First-principles data

MgAl2SiN4 (space group Pmn21), (110) surface
functional: r2SCAN+rVV10
surface energy γ: 2.33 J m⁻²

Ba₃InCrO₆ (space group R3̄c, no. 167)
functional: r2SCAN
magnetic moment: 0.00 μB/atom